* InSiTe3 (R-3): vdW-DF3-opt1 (remark: doubtful) mean electron effective mass 0.37 electron masses
* MgO4Y2 (Cmce, #64): HSE06 hybrid DFT mean electron effective mass 0.66 electron masses
* GaN4Sc2Y (R3m, #160): GGA-PBEsol mean electron effective mass 0.31 electron masses
* InLaSe2 (Pmn21, #31): optB88-vdW mean electron effective mass 0.54 electron masses
* HfMg6O8 (Fm-3m, #225): GGA-PBEsol mean electron effective mass 0.35 electron masses
* Cd3Mg3S2Se4 (P-3m1, #164): GGA-PBEsol mean electron effective mass 0.27 electron masses
* lithium thiogallate (I-42d, #122): r2SCAN meta-GGA mean electron effective mass 0.37 electron masses
* F4O2Rb2Te (C2/m, #12): r2SCAN+D4 mean electron effective mass 0.82 electron masses
* Ge2O3S (P21, #4): GGA-PBEsol mean electron effective mass 0.43 electron masses
* As3Cd3S2Sc3Se (Cm, #8): GGA-PBEsol (remark: doubtful: it relaxed to a cell whose proportions differ from the given one's by over 8%) mean electron effective mass 0.22 electron masses
* Tl2In2BrCl5 (P1): r2SCAN meta-GGA (remark: doubtful) mean electron effective mass 0.47 electron masses
* BaBr2O4 (Ccce, #68): BLYP+D3(BJ) mean electron effective mass 0.71 electron masses
* Cs2PtH4 (I4/mmm): v2-sregTM mean electron effective mass 0.55 electron masses
* BiI2O2Y (P4mm, #99): DFT-LDA mean electron effective mass 0.23 electron masses
* AgGaMg2Se4 (I-42m, #121): BEEF-vdW mean electron effective mass 0.15 electron masses
* F6ScY (Fm-3m, #225): DFT-LDA (remark: doubtful) mean electron effective mass 1.70 electron masses
* CaLiSb (P4/nmm, #129): r2SCAN meta-GGA mean electron effective mass 0.22 electron masses
* ordered K0.2Na0.8Br (R-3m, #166): DFT-LDA mean electron effective mass 0.30 electron masses
* Cl2HfS4Tl2Zr (Pm, #6): HISS (remark: doubtful) mean electron effective mass 0.90 electron masses
* MgNaO2Rb (C2/c, #15): HSE06 hybrid DFT mean electron effective mass 0.36 electron masses
* AgCuIn2SSe3 (P1, #1): r2SCAN meta-GGA (remark: doubtful: the gap is so narrow that the bands may be inverted) mean electron effective mass 0.05 electron masses
* Cl4In2KTl (P2/m, #10): r2SCAN meta-GGA (remark: doubtful) mean electron effective mass 0.39 electron masses
* AgAl2AsSe2 (I-4m2, #119): BEEF-vdW mean electron effective mass 0.13 electron masses
* Ge2MgO4Sn (I4mm, #107): MVS mean electron effective mass 0.39 electron masses
* Be3S3TeZn (R3m, #160): HISS mean electron effective mass 0.34 electron masses
* HfS6Sn2 (R-3, #148): vdW-DF3-opt2 mean electron effective mass 0.48 electron masses
* Br3Cs2CuFr2 (Cmmm, #65): GGA-PBEsol mean electron effective mass 0.52 electron masses
* N8Sc5Y3 (P4mm, #99): r2SCAN+D3(BJ)-ATM mean electron effective mass 0.26 electron masses
* As2BrISr4 (R-3m, #166): r2SCAN+SOC mean electron effective mass 0.44 electron masses
* BaPbSe2 (P4/mmm, #123): DFT-LDA mean electron effective mass 0.14 electron masses
* Bi2CaMg3N6 (P1, #1): optB86b-vdW mean electron effective mass 0.17 electron masses
* As2LuNaO7 (C2, #5): GGA-PBEsol mean electron effective mass 0.46 electron masses